Simulation summary

[LDA on r2SCAN+rVV10 geometries] a shorted capacitor of wurtzite Al0.67Sc0.33N (0001) between Pd(111) electrodes, 8 cation planes thick, ordered alloy with zigzag chains of the rarer cation, fcc Pd strained to fit the film, abrupt single-domain model (remark: not checked against measurements): through-thickness electric field in the film (positive along P, negative against it) = -1.4 MV/cm
[r2SCAN+rVV10] shorted MIM capacitor with a wurtzite Al0.86Sc0.14N(0001) dielectric and Pt(111) electrodes, single-domain film of 8 cation layers, minority cations ordered in zigzag chains, sharp interfaces, fcc Pt electrodes strained to the film lattice (remark: not checked against measurements): through-thickness electric field in the film (positive along P, negative against it) = 1.3 MV/cm
[LDA on r2SCAN+rVV10 geometries] shorted MIM capacitor with a wurtzite Al0.67Sc0.33N(0001) dielectric and Pt(111) electrodes, 8 cation planes thick, ordered alloy with zigzag chains of the rarer cation, fcc Pt strained to fit the film, abrupt single-domain model, with 2/3 N added for each outermost cation at its top interface, polarized toward the top interface (remark: not checked against measurements): through-thickness electric field in the film (positive along P, negative against it) = 2.1 MV/cm
[TASK on r2SCAN+rVV10 geometries] shorted metal-ferroelectric-metal structure of Pca2_1 Hf0.5Zr0.5O2(001) with Mo(110) as top and bottom electrodes, 8 cation planes thick, ordered alloy, bcc Mo strained to fit the film, abrupt single-domain model, polarization counted from cubic fluorite, with 1 O removed for each outermost cation at its top interface, polarized away from the top interface (remark: not checked against measurements): through-thickness electric field in the film (positive along P, negative against it) = 1.1 MV/cm